Computed values

Q: What does HSE06 hybrid DFT give for a neutral Sc-on-Pt antisite in Sc4Pt2AgZn [R-3m] (32-atom cell, from the pure elements) (remark: doubtful: it includes the strain energy of another functional's geometry)?
A: The defect formation energy is 3.89 eV.

Task: estimate the r2SCAN+SOC result for a neutral molybdenum vacancy (V_Mo) (site 1 of 3) in TaMo3Se7Te [P3m1] (relative to the pure elements, supercell of 36 atoms) (remark: doubtful: it includes the strain energy of another functional's geometry).
Answer: defect formation energy 4.01 eV

Q: What does BLYP give for neutral antisite zinc on the arsenic sublattice (Zn_As) in CsZnAs [P63/mmc] (relative to the pure elements, supercell of 24 atoms) (remark: doubtful)?
A: The defect formation energy is 2.28 eV.

Q: What does HSE06 hybrid DFT give for a neutral sulfur vacancy (V_S) in La2Nb2O5S2 [I4/mmm] (relative to the pure elements, supercell of 33 atoms) (remark: doubtful: it includes the strain energy of another functional's geometry)?
A: The defect formation energy is 3.85 eV.

Q: What does GGA-PBEsol give for a neutral In-on-Ba antisite (site 1 of 3) in Ba4In2O [P21/m] (28-atom cell, from the pure elements)?
A: The defect formation energy is 1.33 eV.

Q: What does vdW-DF3-opt1 give for a neutral tin vacancy (V_Sn) (site 3 of 3) in ordered Sn0.1875Ge0.75Si0.0625 [P3m1] (relative to the pure elements, supercell of 48 atoms) (remark: doubtful: it includes the strain energy of another functional's geometry)?
A: The defect formation energy is 1.56 eV.

Task: estimate the PET-MAD-S 1.6 (machine-learned potential) result for a neutral fluorine interstitial (F_i) in CsRbHgF6 [P3m1] (relative to the pure elements, supercell of 27 atoms) (remark: doubtful: the cells may differ in a second way, such as a distortion that only some of them made, so their differences needn't come from the stated change).
Answer: defect formation energy 0.32 eV

Task: estimate the r2SCAN meta-GGA result for a neutral manganese vacancy (V_Mn) in K4MnBr6 [R-3c] (relative to the pure elements, supercell of 44 atoms).
Answer: defect formation energy 4.32 eV

Task: estimate the GAM result for the neutral hydrogen interstitial (H_i) in NbWIrO9 [P3] (relative to the pure elements, supercell of 36 atoms) (remark: doubtful: it includes the strain energy of another functional's geometry).
Answer: defect formation energy -1.79 eV

Task: estimate the MACE-MPA-0 (machine-learned potential) result for a neutral oxygen interstitial (O_i) in Y6In2O [Fm-3m] (relative to the pure elements, supercell of 36 atoms).
Answer: defect formation energy -6.71 eV

Task: estimate the r2SCAN meta-GGA result for a neutral zirconium vacancy (V_Zr) in Zr3RhCu2Al3 [P31m] (relative to the pure elements, supercell of 27 atoms).
Answer: defect formation energy 3.93 eV

Task: estimate the mBEEF result for a neutral aluminum vacancy (V_Al) (site 4 of 4) in InGaAl4Sb6 [P1] (relative to the pure elements, supercell of 24 atoms) (remark: doubtful: it includes the strain energy of another functional's geometry).
Answer: defect formation energy 3.04 eV

Q: What does DFT-LDA give for a neutral selenium vacancy (V_Se) (site 2 of 4) in Se2S [P1] (S-rich environment, 36 atoms per supercell) (remark: doubtful: it includes the strain energy of another functional's geometry)?
A: The defect formation energy is 0.57 eV.

Task: estimate the MACE-MPA-0 (machine-learned potential) result for a neutral Pt-on-Pd antisite (6-fold site) in Sr3PtPd8 [C2/m] (36-atom cell, from the pure elements).
Answer: defect formation energy -0.06 eV

Task: estimate the GGA-PBEsol result for a neutral nitrogen interstitial (N_i) in Y3Sc2InN6 [P-3m1] (relative to the pure elements, supercell of 36 atoms).
Answer: defect formation energy 2.29 eV

Task: estimate the PET-MAD-S 1.6 (machine-learned potential) result for a neutral silicon vacancy (V_Si) in PtGaSi [P4/nmm] (relative to the pure elements, supercell of 24 atoms).
Answer: defect formation energy 1.01 eV

Q: What does r2SCAN+SOC give for a neutral Pd vacancy in Ba4Pd3 [I-43d] (28-atom cell, Ba-rich) (remark: doubtful: it includes the strain energy of another functional's geometry)?
A: The defect formation energy is -0.17 eV.

Task: estimate the HSE06+D3(BJ) result for a neutral oxygen vacancy (V_O) (site 3 of 3) in PtS2O8 [C2/m] (relative to the pure elements, supercell of 33 atoms) (remark: doubtful: it includes the strain energy of another functional's geometry).
Answer: defect formation energy 2.48 eV

Task: estimate the r2SCAN+rVV10 result for neutral antisite sulfur on the tellurium sublattice (S_Te) (site 1 of 4) in Pb5SnS2Te4 [Pm] (relative to the pure elements, supercell of 24 atoms).
Answer: defect formation energy -0.34 eV

Q: What does HSE06 hybrid DFT give for a neutral N interstitial in Hf4ZrTiN6 [P3] (36-atom cell, from the pure elements) (remark: doubtful: it includes the strain energy of another functional's geometry)?
A: The defect formation energy is 2.87 eV.

Q: What does r2SCAN+D3(BJ) give for a neutral oxygen vacancy (V_O) in terlinguaite (Hg2OCl) (relative to the pure elements, supercell of 32 atoms)?
A: The defect formation energy is 1.70 eV.

Q: What does r2SCAN meta-GGA give for neutral antisite ruthenium on the niobium sublattice (Ru_Nb) in Nb2RuIr9 [P4/mmm] (relative to the pure elements, supercell of 48 atoms)?
A: The defect formation energy is 2.78 eV.

Task: estimate the HSE06 hybrid DFT result for a neutral H interstitial in Ga6AlBAs8 [Pm] (32-atom cell, from the pure elements) (remark: doubtful: it includes the strain energy of another functional's geometry).
Answer: defect formation energy 0.41 eV

Task: estimate the PET-OMAD-S (machine-learned potential) result for a neutral V vacancy (next to 3 C and 3 N) in Nb3V2C2N3 [P3m1] (40-atom cell, from the pure elements).
Answer: defect formation energy 5.24 eV

Task: estimate the r2SCAN meta-GGA result for a neutral Cr vacancy in CrHfCN [Cm] (32-atom cell, from the pure elements).
Answer: defect formation energy 4.51 eV

Q: What does r2SCAN meta-GGA give for neutral antisite selenium on the sulfur sublattice (Se_S) in ordered HgS0.25Se0.5Te0.25 [I-42m] (relative to the pure elements, supercell of 32 atoms)?
A: The defect formation energy is -0.05 eV.

Q: What does GGA-PBEsol give for a neutral silver vacancy (V_Ag) (site 3 of 3) in Ca2Ag4ZnGa3 [P-4m2] (relative to the pure elements, supercell of 30 atoms)?
A: The defect formation energy is 0.63 eV.

Q: What does PET-OMat-S (machine-learned potential) give for a neutral selenium vacancy (V_Se) (site 3 of 4) in MgPb2Se3 [P-3m1] (relative to the pure elements, supercell of 48 atoms)?
A: The defect formation energy is 1.97 eV.

Q: What does DFT-LDA give for the neutral hydrogen interstitial (H_i) in Pb3CdSSe3 [P1] (relative to the pure elements, supercell of 32 atoms) (remark: doubtful: it includes the strain energy of another functional's geometry)?
A: The defect formation energy is 0.72 eV.

Task: estimate the r2SCAN-L result for neutral antisite tungsten on the titanium sublattice (W_Ti) in TiNbWAl [F-43m] (relative to the pure elements, supercell of 32 atoms) (remark: doubtful: it includes the strain energy of another functional's geometry).
Answer: defect formation energy 1.33 eV

Q: What does GGA-PBEsol give for neutral antisite zinc on the arsenic sublattice (Zn_As) (5-fold site) in Ba2Pd4ZnAs3 [P-4m2] (relative to the pure elements, supercell of 30 atoms)?
A: The defect formation energy is 0.86 eV.

Q: What does GGA-PBEsol give for a neutral Zr vacancy (site 1 of 2) in ScZr4Se8 [R-3m] (26-atom cell, from the pure elements)?
A: The defect formation energy is 2.76 eV.